[r2SCAN] amorphous InGaZnO4 generated with a cooling rate of 270 K/ps, O atom (bonded to 3 Zn; to 4 Zn without the defect; 2.69 Å from the defect) at interstitial H (charge +1; as a hydroxyl; nearest metals Zn at 2.3 Å, In at 2.6 Å, Ga at 2.6 Å, Zn at 2.7 Å and In at 3.0 Å) (remark: not checked against measurements; a learned potential made the glass; without the cell's charged background, about 0.2 eV higher per unit of positive charge; with the core hole its sign may differ): initial-state O 1s binding-energy shift (relative to its element's mean in the defect-free film) = -0.38 eV, initial-state O 1s binding-energy shift (relative to the same atom without the defect) = -0.82 eV
[r2SCAN+rVV10] HfCl4 adsorbate on Si–CH3-functionalized α-cristobalite SiO2(101) (Si–CH3: 4.9 nm⁻²), molecularly adsorbed at 0.61 per nm²: deformation energy of the surface = 0.01 eV, deformation energy of the adsorbate = 0.02 eV, interaction energy of the deformed adsorbate and surface = -0.35 eV, nonlocal dispersion term of the adsorption energy = -0.25 eV, zero-point energy change on adsorption = 0.01 eV, highest harmonic wavenumber of the adsorbate = 395 cm-1
[transition-state theory on r2SCAN+rVV10] Ru(0001) (clean surface), reaction Hf(NMe2)4 → C8H23HfN4* + H* (by C-H scission; Hf(NMe2)4 = tetrakis(dimethylamido)hafnium) at a full inhibitor layer of methoxytrimethylsilane (bound by SiMe3(OMe) → SiC4H11O* + ½ H2; 2.5 per nm²), less one molecule per cell,, 1.57 nm² surface unit cell, gas-phase pressure of 10 Pa (remark: not checked against measurements; a higher saddle may lie on the way; an unconfirmed saddle; assumes that the H is carried off; no path to this product was searched; the inhibitors move aside, over an unknown barrier; with estimated vibrations): log10 of the net rate per site in s⁻¹, ignoring competing reactions (150 °C) = 4.1, log10 of the net rate per site in s⁻¹, ignoring competing reactions (250 °C) = 4.1, log10 of the net rate per site in s⁻¹, ignoring competing reactions (350 °C) = 4.0
[r2SCAN] monoclinic HfO2 (P21/c), Si on Hf's site next to interstitial N, charge +1 (remark: such values missed their lab check, which had only other elements): initial-state Hf 4f binding-energy shift from the perfect crystal (one atom 3.1 Å from the defect's centre) = 0.57 eV, initial-state Hf 4f binding-energy shift from the perfect crystal (one atom 3.3 Å from the defect's centre) = 0.26 eV, initial-state Hf 4f binding-energy shift from the perfect crystal (one atom 3.4 Å from the defect's centre) = 0.02 eV, initial-state Hf 4f binding-energy shift from the perfect crystal (one atom 3.5 Å from the defect's centre) = 0.14 eV, initial-state Hf 4f binding-energy shift from the perfect crystal (one atom 3.7 Å from the defect's centre) = 0.36 eV, initial-state Hf 4f binding-energy shift from the perfect crystal (one atom 3.8 Å from the defect's centre) = 0.23 eV
[transition-state theory on HSE06-D3(BJ)//r2SCAN+rVV10] bare 4H-SiC(11-20), etch step CH3F(g) → CH3 (on 1 Si) + F (on 1 Si) (CH3F breaking its C-F bond), 1.07 nm² surface cell (remark: not checked against measurements; a lower path may exist; a spin crossing wasn't calculated): log10 of the rate of crossing the barrier in s⁻¹ (from the gas at 1 Torr, per free site, 250 °C) = 1.0, log10 of the rate of crossing the barrier in s⁻¹ (from the gas at 1 Torr, per free site, 600 °C) = 2.0, log10 of the rate constant of crossing the barrier in s⁻¹ (from the adsorbed state, 25 °C) = -0.9, log10 of the rate constant of crossing the barrier in s⁻¹ (from the adsorbed state, 250 °C) = 5.4, log10 of the rate constant of crossing the barrier in s⁻¹ (from the adsorbed state, 600 °C) = 8.8
[harmonic transition-state theory on r2SCAN+rVV10//rev-vdW-DF2] SiH4* → SiH3* + H* on Mo(110) precovered with 8.0 O/nm², surface cell area 1.12 nm² (remark: the same calculation in rev-vdW-DF2 missed its lab check on clean surfaces' barriers; the layer rearranges into a higher form than its reference, and a lower one may exist): log10 of the reaction probability per collision from the gas (300 °C, if the layer doesn't block it) = 0.0